| formula | system | method | remark | reaction energy (from the separated reactants to the separated products) [eV] |
|---|---|---|---|---|
| amorphous HfO2 with 6.7×10¹⁴ OH/cm² | reaction C3H7O* + H2O → iPrOH + OH* at a full inhibitor layer of isopropanol (bound by iPrOH + OH* → C3H7O* + H2O; 5.0 per nm²), 1.19 nm² of surface per supercell | HSE06-D3(BJ)//r²SCAN+rVV10 | r2SCAN+rVV10 missed its lab check on layers' densities and losses; one patch of a glass that a learned potential made; other bonds change too; the product isn't quite the equation's | 0.15 |